Calculations on the reaction cyclo[C(C(CH)(CH3))CHCHC(CH3)CHCH]* + O* → cyclo[C(C(CH)(CH3))CHCHC(CH2)CHCH]* + OH* on Ru(10-11) with rev-vdW-DF2 (remark: not checked against measurements) yield a ΔE of reaction with adsorbates at infinite separation of 0.03 eV.
With rev-vdW-DF2, we obtain for the reaction CH2N* → CH2* + N* on Si-terminated PtSi(011) (axes b < a < c) (remark: not checked against measurements; the surface itself rearranges) a ΔE of reaction with adsorbates at infinite separation of 1.21 eV.
Calculations on the reaction CH3C(N)CHO* → CH3C(CH)N* + O* on Cu(111) with RPBE//rev-vdW-DF2 (remark: not checked against measurements) yield a ΔE of reaction with adsorbates at infinite separation of 1.31 eV.
With HSE06-D3(BJ)//r²SCAN+rVV10, we obtain for the reaction N-H* + Ru(EtCp)(dmpd) → N-Ru(EtCp)* + Hdmpd (Ru(EtCp)(dmpd) = (2,4-dimethylpentadienyl)(ethylcyclopentadienyl)ruthenium) at a full inhibitor layer of acetylacetone (enol) (bound by Hacac + NH2* → C5H7O2* + NH3; 3.4 per nm²), less one molecule per cell, on NH2/NH-terminated amorphous Si3N4 (4.3 NH2/nm², 4.3 NH/nm²) (lateral cell area: 1.16 nm²) (remark: not checked against measurements; its edge-sharing tetrahedra may be unusually reactive; one patch of a glass that a learned potential made; the separated products may be too high; the slab has a lower form) a reaction energy between isolated reactants and isolated products of 1.75 eV.
Calculations on the reaction of adsorbed Si3H8 with adsorbed Cl to form adsorbed SiH3SiH2SiH2 and adsorbed HCl on the Si-terminated (112) surface of WSi2 in the tetragonal structure with rev-vdW-DF2 (remark: not checked against measurements) yield a ΔE of reaction with adsorbates at infinite separation of 0.59 eV.
Calculations on the reaction Ti(NH2)CpCl* → TiCpCl* + NH2* on N/Ti-terminated TiN(100) with RPBE//rev-vdW-DF2 (remark: this method puts whole depositions too far uphill) yield a ΔE of reaction with adsorbates at infinite separation of 0.97 eV.
Calculations on the dissociation of adsorbed Ti(CH3)Br3 into adsorbed TiBr3 and CH3 on the Al-terminated Al3Ti(110) surface with r²SCAN+rVV10//rev-vdW-DF2 (remark: this method puts whole depositions too far uphill; may include the slab's own magnetism; the program warned about an electronic state) yield a ΔE of reaction with adsorbates at infinite separation of 0.22 eV.
With rev-vdW-DF2//r²SCAN+rVV10, we obtain for the reaction MoCp2H2 → C10H11Mo* + H* (by C-H scission; MoCp2H2 = bis(cyclopentadienyl)dihydridomolybdenum) at a full inhibitor layer of acetylacetone (enol) (bound by Hacac → C5H7O2* + ½ H2; 3.3 per nm²), less one molecule per cell, on bare Mo(110) surface (lateral cell area: 1.54 nm²) (remark: not checked against measurements) a ΔE_rxn (separated reactants → adsorbed products) of 1.02 eV.
Calculations on the reaction Ru(acac)2(CO)2 → Ru(acac)2(CO)* + CO (Ru(acac)2(CO)2 = bis(acetylacetonato)dicarbonylruthenium) at a full inhibitor layer of (dimethylamino)trimethylsilane (bound by SiMe3(NMe2) + H* → SiC3H9* + C2H7N; 2.8 per nm²) on amorphous SiO2 with 4.1 OH per nm² (1.45 nm² cell) with r²SCAN+rVV10 (remark: not checked against measurements; one patch of a glass that a learned potential made; the slab has a lower form) yield a ΔE_rxn (separated reactants → adsorbed products) of 1.98 eV.
Calculations on the etch step (*Si)Si(OH)3 + OH(g) → *Si• + Si(OH)4(g) (OH• breaking the last Si-Si back bond; once the site has reacted with 2 H2O) on Si(111) covered by 1 ML H (one per top Si atom) (lateral cell area of 1.15 nm²) with RPBE//r²SCAN+rVV10 (remark: not checked against measurements) yield a ΔE (separated reactants → separated products) of -4.10 eV.
With r²SCAN+rVV10//rev-vdW-DF2, we obtain for breakdown of CHNH already adsorbed on rhodium (111) into CH* and NH* (remark: not checked against measurements; the slab's lower magnetic state isn't used) a ΔE of reaction with adsorbates at infinite separation of -0.70 eV.
Calculations on dissociation of surface-bound cyclo[CH2CH2CH2CH2CH2CH2] into cyclo[CH2CH2CH2CH2CH2CH]* and H* on Mo5Si3(110) terminated by Si with RPBE//rev-vdW-DF2 (remark: not checked against measurements) yield a ΔE of reaction with adsorbates at infinite separation of -0.11 eV.
Calculations on the reaction O-H* + RuO4 → O* and (RuO4·H)* on non-crystalline RuO2 skin on Ru(0001) carrying 3.8 OH groups per nm² (native oxide of ruthenium, modelled) (lateral cell area: 1.57 nm²) with RPBE//r²SCAN+rVV10 (remark: not checked against measurements; its electronic state is in doubt; one patch of a glass that a learned potential made; other bonds change too) yield a ΔE_rxn (separated reactants → adsorbed products) of 1.44 eV.
Calculations on the etch step H(g) → H (on its neighbour Si), with the surface's Ge-Si parted (the first reaction of H• near the Ge-Si back bond of (*Si)2GeH2; once the site has reacted with 1 H2) on Si0.5Ge0.5(100) (2×1) reconstruction with one H on each atom of the dimers (at a site where one Si atom starts bonded to Si at 2.36, Ge at 2.38, Ge at 2.39, Ge at 2.40 Å, 1.22 nm² cell) with HSE06-D3(BJ)//r²SCAN+rVV10 with a ωB97M-V cluster correction (remark: not checked against measurements; one random arrangement of the alloy) yield a reaction energy with the separated reactants as the zero of energy of -1.00 eV.
Calculations on the reaction cyclo[CH2CH2CH2CHCHCH]* → chd* + H* on Ir(111) (chd: 1,3-cyclohexadiene) with optB88-vdW//rev-vdW-DF2 (remark: not checked against measurements) yield a ΔE of reaction with adsorbates at infinite separation of -0.21 eV.
Calculations on hydrogenation of the surface acac ligand to Hacac* by CH3CH2OH*, leaving CH3CH2O*, on Ni(111) (Hacac: acetylacetone (enol), acac: acetylacetonate) with RPBE//rev-vdW-DF2 (remark: not checked against measurements) yield a ΔE of reaction with adsorbates at infinite separation of -0.07 eV.